Simulation summary

orthorhombic ordered Rb0.25K0.5Na0.25H (Cmcm) by r2SCAN => mh* along b 3.0 m_0, hole effective mass along [001] 8.4 m_0, a-axis hole mass mh,a 10 m_0